Calculated properties

At the DFT-PBEsol level, Sr3Pd6Sn3AsP2 (Fmm2) shows a computed band gap of 0.00 eV.